{"compound": "BaAgAuGeSe4", "space_group": "C2", "method": "r²SCAN+rVV10", "average frequency weighted by the Ag partial VDOS [cm-1]": 78, "average frequency weighted by the Ba partial VDOS [cm-1]": 73, "average frequency weighted by the Au partial VDOS [cm-1]": 71, "average frequency weighted by the Ge partial VDOS [cm-1]": 201, "average frequency weighted by the Se partial VDOS [cm-1]": 141}